DFT results

rev-vdW-DF2 gives a sheet of germanium(IV) selenide (GeSe2) (P-3m1, No. 164) (2 monolayers) a mean distance to the nearest neighbour of 2.585 Å, a height between the outermost atoms of 9.102 Å and a mean spacing of the layers of 6.049 Å. PBE predicts that a (110) film of indium monoantimonide (InSb) (≈9 Å thick, Sb → As substitution at the outermost Sb sites) has a mean distance to the nearest neighbour of 2.743 Å, a height between the outermost atoms of 7.139 Å and a distance from a replaced site to the nearest atom of the rest of the film of 2.687 Å. PBE predicts that a (110) slab of indium monophosphide (InP) (10.5 Å thick) has a mean distance to the nearest neighbour of 2.560 Å, a distance between the film's outermost nuclei of 8.871 Å and a shortest distance between two atoms of 2.538 Å. r²SCAN predicts that the (110) surface of AlSb (F-43m) (10.9 Å film) has a mean distance to the nearest neighbour of 2.661 Å, a distance between the film's outermost nuclei of 9.246 Å and a shortest distance between two atoms of 2.639 Å. PBEsol gives a (11-20) slab of TiW2 intermetallic (P-3m1, No. 164) (11.1 Å thick) a mean distance to the nearest neighbour of 2.649 Å, a distance between the film's outermost nuclei of 8.954 Å and a shortest distance between two atoms of 2.605 Å. PBEsol predicts that a (100) slab of indium gallium aluminum arsenide (InGaAlAs3) (Imm2, No. 44) (8.2 Å thick) has a mean distance to the nearest neighbour of 2.481 Å, a distance between the film's outermost nuclei of 6.786 Å and a shortest distance between two atoms of 2.436 Å. r²SCAN predicts that a (11-20) slab of NiAgIn intermetallic (P3m1, No. 156) (6.6 Å thick) has a mean distance to the nearest neighbour of 2.659 Å, a distance between the film's outermost nuclei of 5.109 Å and a shortest distance between two atoms of 2.570 Å. PBE+D3(BJ) gives a sheet of WMoS4 (Cm) (2 layers) a mean distance to the nearest neighbour of 2.403 Å, a height between the outermost atoms of 9.188 Å and a mean spacing of the layers of 6.046 Å.